DFT results

F6NaPtRb in #149; SOGGA; formation energy per atom -2.09 eV atom⁻¹
Pb3Si3Sn2 in #35; r2SCAN (remark: without LO-TO splitting); top zone-centre optical mode 368 1/cm
Ti4CdAg in P4/mmm; BEEF-vdW; mean atomic volume 18.1 Å³ per atom
Ca2In2S5 in #164; HSE06+D3; a 4.016 Å; c-axis length 16.26 Å; density 3.437 g/cm3; mean distance to the closest neighbouring atom 2.544 Å; minimum first-shell coordination distance d_min of In 2.360 Å; largest In–ligand distance in the first coordination shell 2.538 Å
Fe5NiGa2 in I4/mmm; HSEsol (remark: doubtful: the cell isn't fully relaxed); net magnetization 1.84 μB per atom
ordered HgS0.5Te0.5 in #115, +3% biaxial strain in the (001) plane; Stillinger-Weber (force field); mean atomic volume 29.7 Å³ per atom
YNiSi2 in R-3m; r2SCAN; computed band gap 0.00 eV
rutile SnO2 in P42/mnm, +1.6% uniaxial strain along [110]; AM05; min. optical phonon freq. at Γ (imag. as negative) 117.6 1/cm
Ag2CdTe4V in #121, -1.5% uniaxial strain along [001]; r2SCAN; mean atomic volume 31.8 Å³ per atom
GeO6Pb3 in #148; MACE-MPA-0 (machine-learned potential); mean atomic volume 13.9 Å³ per atom
ordered AlP0.5Sb0.5 in #8; OFR2; mean atomic volume 24.4 Å³ per atom
AuCu2Sn in #156; r2SCAN; formation energy per atom 0.27 eV atom⁻¹